DFT results

With r²SCAN, we obtain for Mn occupying Al sites at the coincidence-lattice interface of Al₃Sc(111) against Ta-terminated TaN(0001) (WC structure) (one solute atom per 0.87 nm², matched at 1:4 surface cells, rotated by 0°, TaN strained by -1.6% and -1.6%) (remark: not checked against measurements; an idealized interface, with no sites tried inside the TaN; the host has moments that may be an artifact; the conductor would break within itself first) a fracture-surface segregation energy of a substitutional solute relative to bulk Al₃Sc, solute on the Al₃Sc side (negative if bound) of 0.23 eV.